Task: estimate the DFT-HSE06 result for Ge3As2Te6 in #160.
Answer: calculated min. direct gap 0.15 eV

Q: What does DFT-r2SCAN give for Y5Zn2Bi in #140?
A: The E_form is -0.51 eV atom⁻¹.